Simulation summary

r²SCAN on HSE06 geometries gives Ge$_{\mathrm{Si}}$–V$_{\mathrm{C}}$ in 4H-carborundum [P6$_3$mc, hexagonal] (4H polytype, charge -1, spin 1/2, on the hexagonal site of C and the hexagonal site of Si, about C1 symmetry, nucleus: Si with 3 C at 1.89 to 2.00 Å and 1 Si at 2.56 Å, 3.07 Å from the atom with the most spin) (remark: the isotropic part lacks core polarization) a ²⁹Si Fermi contact term of -45.8 MHz and an anisotropic ²⁹Si hyperfine constant b (A∥ = a + 2b) of -5.42 MHz.